beryllium diboride in Cmcm, No. 63
functional: DFT (r2SCAN)
ΔHf: -0.11 eV/atom
experiment: BeB2 (phase not stated): formation enthalpy = -15.5 kcal/mol (298 K)

Li3Fe2O5 (lithium iron oxide) in P-1, No. 2
functional: r2SCAN+U
ΔHf: -1.87 eV/atom

Mn2TcO6 (manganese technetium oxide) in P-31m, No. 162
functional: r2SCANh
net magnetic moment μ: 0.00 μB per atom

MgCd2Te3 in Cmc21
functional: hybrid DFT (HSE06)
volume: 34.8 Å3/atom

Fe5Ga2O10 (iron gallium oxide) in C2, No. 5
functional: r2SCAN+U
volume: 10.8 Å3/atom

CrRuTe3 (chromium ruthenium telluride) in P2/c, No. 13
functional: r2SCAN+rVV10
volume: 22.9 Å3/atom

Ta2ON2 in Pnma, No. 62
functional: DFT (r2SCAN)
ΔHf: -1.78 eV/atom

BaMnFe4O8 (barium manganese iron oxide) in P31c, No. 159
functional: r2SCAN+U
max. atomic moment: 3.98 μB
magnetisation μ0M: 0.00 T
energy change from FM to the most stable non-FM ordering: -306 meV per magnetic atom